Simulation summary

Lu2SiO5 (P21/c), interstitial Lu, in the growth that favours it most by r2SCAN with HSE06 band edges => formation energy in the +3 charge state with the Fermi level at the valence band maximum -5.97 eV, formation energy in the +2 charge state with the Fermi level at the valence band maximum -1.90 eV, formation energy in the +1 charge state with the Fermi level at the valence band maximum 3.20 eV, formation energy in the 0 charge state with the Fermi level at the valence band maximum 8.77 eV, formation energy in the -1 charge state with the Fermi level at the valence band maximum 15.77 eV